First-principles data

Compound & Space group & System & Theory & Result & experiment \\
\hline
orthorhombic Zr2Zn3Al3 & Pmmm & (100)-plane biaxial strain: +1.5% & GAM & calculated E_gap 0.00 eV & - \\
alpha-cristobalite GeO2 & P41212 & - & DFT-r2SCAN & minimum optical phonon frequency ω_min at the Γ point (imaginary modes negative) 71.57 cm^-1 & - \\
ReRu2Sb & I4/mmm & - & DFT (LDA) & formation energy per atom 0.41 eV atom⁻¹ & - \\
beta-bismuth(III) oxide & - & uniaxial [110] strain of +1% & HSEsol & calculated E_gap 2.75 eV & unstrained Bi2O3 (β, P-421c): band gap 2.58 eV (indirect) \\